compound  space group  theory  result
Na4BaO3 (sodium barium oxide)  I-4m2  r²SCAN  theoretical band-gap energy 2.49 eV
Ra2VO3F3  Cm  r²SCAN  magnetic moment 0.00 μB per atom